Computed values

Calculations on Rb<sub>6</sub>IBr<sub>2</sub>Cl<sub>3</sub> (space group C2/m, no. 12) with r2SCAN with spin–orbit coupling yield a valence spin splitting of 0.00 meV, a valence spin splitting coefficient α of 0.00 eV Å, a conduction spin splitting of 0.00 meV and a conduction spin splitting coefficient α of 0.00 eV Å.
With r2SCAN with spin–orbit coupling, we obtain for MgB<sub>2</sub>S<sub>4</sub> (space group P2<sub>1</sub>/c, no. 14) a valence spin splitting of 0.00 meV, a valence spin splitting coefficient α of 0.00 eV Å, a conduction spin splitting of 0.00 meV and a conduction spin splitting coefficient α of 0.00 eV Å.
Calculations on LiBa2TcN4 (space group P21/m) with r2SCAN with spin–orbit coupling yield a valence spin splitting of 0.00 meV, a valence spin splitting coefficient α of 0.00 eV Å, a conduction spin splitting of 0.00 meV and a conduction spin splitting coefficient α of 0.00 eV Å.
Calculations on Rb<sub>2</sub>Pd<sub>3</sub>S<sub>4</sub> (space group Fddd, no. 70) with r2SCAN with spin–orbit coupling yield a valence spin splitting of 0.00 meV, a valence spin splitting coefficient α of 0.00 eV Å, a conduction spin splitting of 0.00 meV and a conduction spin splitting coefficient α of 0.00 eV Å.
With r2SCAN with spin–orbit coupling, we obtain for CaTaO<sub>2</sub>N (space group I4/mcm, no. 140) a valence spin splitting of 0.00 meV, a valence spin splitting coefficient α of 0.00 eV Å, a conduction spin splitting of 0.00 meV and a conduction spin splitting coefficient α of 0.00 eV Å.
Calculations on NaP<sub>2</sub> (space group C2/m, no. 12) with r2SCAN with spin–orbit coupling yield a valence spin splitting of 0.00 meV, a valence spin splitting coefficient α of 0.00 eV Å, a conduction spin splitting of 0.00 meV and a conduction spin splitting coefficient α of 0.00 eV Å.
Calculations on InGaWO<sub>6</sub> (space group P-31c, no. 163) with r2SCAN with spin–orbit coupling yield a valence spin splitting of 0.00 meV, a valence spin splitting coefficient α of 0.00 eV Å, a conduction spin splitting of 0.00 meV and a conduction spin splitting coefficient α of 0.00 eV Å.
With r2SCAN with spin–orbit coupling, we obtain for Ba<sub>4</sub>SnP<sub>4</sub> (space group P4<sub>2</sub>/nmc, no. 137) a valence spin splitting of 0.00 meV, a valence spin splitting coefficient α of 0.00 eV Å, a conduction spin splitting of 0.00 meV and a conduction spin splitting coefficient α of 0.00 eV Å.
With r2SCAN with spin–orbit coupling, we obtain for C<sub>3</sub>H<sub>5</sub>N<sub>5</sub>O<sub>3</sub>Zn (space group Cc, no. 9) a valence spin splitting of 2 meV and a conduction spin splitting of 0.00 meV.
Calculations on Rb<sub>2</sub>SbF<sub>5</sub> (space group Cmcm, no. 63) with r2SCAN with spin–orbit coupling yield a valence spin splitting of 0.00 meV, a valence spin splitting coefficient α of 0.00 eV Å, a conduction spin splitting of 0.00 meV and a conduction spin splitting coefficient α of 0.00 eV Å.
With r2SCAN with spin–orbit coupling, we obtain for Sc<sub>2</sub>SeSBr<sub>2</sub> (space group Pmm2, no. 25) a valence spin splitting of 0.00 meV, a valence spin splitting coefficient α of 0.09 eV Å, a conduction spin splitting of 0.00 meV and a conduction spin splitting coefficient α of 0.05 eV Å.
Calculations on SrAlH<sub>4</sub>I (space group C2/m, no. 12) with r2SCAN with spin–orbit coupling yield a valence spin splitting of 0.00 meV, a valence spin splitting coefficient α of 0.00 eV Å, a conduction spin splitting of 0.00 meV and a conduction spin splitting coefficient α of 0.00 eV Å.
Calculations on MgTe<sub>6</sub>O<sub>13</sub> (space group R-3, no. 148) with r2SCAN with spin–orbit coupling yield a valence spin splitting of 0.00 meV, a valence spin splitting coefficient α of 0.00 eV Å, a conduction spin splitting of 0.00 meV and a conduction spin splitting coefficient α of 0.00 eV Å.
With r2SCAN with spin–orbit coupling, we obtain for Na<sub>4</sub>Al<sub>3</sub>Si<sub>3</sub>O<sub>12</sub>I (space group P-43n, no. 218) a valence spin splitting of 0.00 meV and a conduction spin splitting of 0.00 meV.
Calculations on tetragonal tungsten bronze Ba<sub>3</sub>TiTa<sub>4</sub>O<sub>15</sub> (space group P4/mbm, no. 127) with r2SCAN with spin–orbit coupling yield a valence spin splitting of 0.00 meV, a valence spin splitting coefficient α of 0.00 eV Å, a conduction spin splitting of 0.00 meV and a conduction spin splitting coefficient α of 0.00 eV Å.
Calculations on HgP (space group R-3m, no. 166) with r2SCAN with spin–orbit coupling yield a valence spin splitting of 0.00 meV, a valence spin splitting coefficient α of 0.00 eV Å, a conduction spin splitting of 0.00 meV and a conduction spin splitting coefficient α of 0.00 eV Å.
Calculations on Mg3BiSb (space group P21/m) with r2SCAN with spin–orbit coupling yield a valence spin splitting of 0.00 meV, a valence spin splitting coefficient α of 0.00 eV Å, a conduction spin splitting of 0.00 meV and a conduction spin splitting coefficient α of 0.00 eV Å.
With r2SCAN with spin–orbit coupling, we obtain for Ca2BiSbO6 (space group P21/m) a valence spin splitting of 0.00 meV, a valence spin splitting coefficient α of 0.00 eV Å, a conduction spin splitting of 0.00 meV and a conduction spin splitting coefficient α of 0.00 eV Å.
With r2SCAN with spin–orbit coupling, we obtain for Ag<sub>2</sub>Al<sub>2</sub>SnS<sub>6</sub> (space group C2/m, no. 12) a valence spin splitting of 0.00 meV, a valence spin splitting coefficient α of 0.00 eV Å, a conduction spin splitting of 0.00 meV and a conduction spin splitting coefficient α of 0.00 eV Å.
With r2SCAN with spin–orbit coupling, we obtain for ZrTeS<sub>4</sub> (space group C2/m, no. 12) a valence spin splitting of 0.00 meV, a valence spin splitting coefficient α of 0.00 eV Å, a conduction spin splitting of 0.00 meV and a conduction spin splitting coefficient α of 0.00 eV Å.
Calculations on RbCaTaS<sub>4</sub> (space group P2<sub>1</sub>/m, no. 11) with r2SCAN with spin–orbit coupling yield a valence spin splitting of 0.00 meV, a valence spin splitting coefficient α of 0.00 eV Å, a conduction spin splitting of 0.00 meV and a conduction spin splitting coefficient α of 0.00 eV Å.
With r2SCAN with spin–orbit coupling, we obtain for TlAgSe (space group Pnma, no. 62) a valence spin splitting of 0.00 meV, a valence spin splitting coefficient α of 0.00 eV Å, a conduction spin splitting of 0.00 meV and a conduction spin splitting coefficient α of 0.00 eV Å.
Calculations on AgScP<sub>2</sub>S<sub>6</sub> (space group P-31c, no. 163) with r2SCAN with spin–orbit coupling yield a valence spin splitting of 0.00 meV, a valence spin splitting coefficient α of 0.00 eV Å, a conduction spin splitting of 0.00 meV and a conduction spin splitting coefficient α of 0.00 eV Å.
With r2SCAN with spin–orbit coupling, we obtain for BaSr<sub>2</sub>(AsO<sub>4</sub>)<sub>2</sub> (space group R-3m, no. 166) a valence spin splitting of 0.00 meV, a valence spin splitting coefficient α of 0.00 eV Å, a conduction spin splitting of 0.00 meV and a conduction spin splitting coefficient α of 0.00 eV Å.
Calculations on LaGa(PO4)2 (space group P-3) with r2SCAN with spin–orbit coupling yield a valence spin splitting of 0.00 meV, a valence spin splitting coefficient α of 0.00 eV Å, a conduction spin splitting of 0.00 meV and a conduction spin splitting coefficient α of 0.00 eV Å.
Calculations on Cd<sub>2</sub>(HF<sub>2</sub>)(PF<sub>6</sub>)F<sub>2</sub> (space group P-1, no. 2) with r2SCAN with spin–orbit coupling yield a valence spin splitting of 0.00 meV, a valence spin splitting coefficient α of 0.00 eV Å, a conduction spin splitting of 0.00 meV and a conduction spin splitting coefficient α of 0.00 eV Å.
With r2SCAN with spin–orbit coupling, we obtain for ilmenite-type MgTiO<sub>3</sub> a valence spin splitting of 0.00 meV, a valence spin splitting coefficient α of 0.00 eV Å, a conduction spin splitting of 0.00 meV and a conduction spin splitting coefficient α of 0.00 eV Å.
Calculations on C<sub>24</sub>H<sub>26</sub>N<sub>6</sub>O<sub>4</sub> (space group P-1, no. 2) with r2SCAN with spin–orbit coupling yield a valence spin splitting of 0.00 meV, a valence spin splitting coefficient α of 0.00 eV Å, a conduction spin splitting of 0.00 meV and a conduction spin splitting coefficient α of 0.00 eV Å.
With r2SCAN with spin–orbit coupling, we obtain for CsAlP<sub>2</sub>S<sub>7</sub> (space group C2, no. 5) a valence spin splitting of 0.00 meV and a conduction spin splitting of 3 meV.
With r2SCAN with spin–orbit coupling, we obtain for RbLiPbS<sub>2</sub> (space group C2/m, no. 12) a valence spin splitting of 0.00 meV, a valence spin splitting coefficient α of 0.00 eV Å, a conduction spin splitting of 0.00 meV and a conduction spin splitting coefficient α of 0.00 eV Å.
Calculations on Na<sub>2</sub>ThAs<sub>2</sub> (space group P-3m1, no. 164) with r2SCAN with spin–orbit coupling yield a valence spin splitting of 0.00 meV, a valence spin splitting coefficient α of 0.00 eV Å, a conduction spin splitting of 0.00 meV and a conduction spin splitting coefficient α of 0.00 eV Å.
With r2SCAN with spin–orbit coupling, we obtain for Rb<sub>3</sub>Tl<sub>3</sub>CaCl<sub>8</sub> (space group R-3m, no. 166) a valence spin splitting of 0.00 meV, a valence spin splitting coefficient α of 0.00 eV Å, a conduction spin splitting of 0.00 meV and a conduction spin splitting coefficient α of 0.00 eV Å.